With r2SCAN+rVV10, we obtain for Sb3SeCl7 (#8) a calculated band gap of 2.49 eV.